ZnLi2SiO4 (Pc) by DD-r²SCANH with spin-orbit coupling -> calculated bandgap 8.0 eV
Sr2SbI (P6_3/mmc) by r²SCAN+rVV10 -> calculated bandgap 1.5 eV